First-principles data

formula	space group	functional	heat of formation [eV per atom]
ZrAu2AsP	Pmmn	r2SCAN+rVV10	-0.60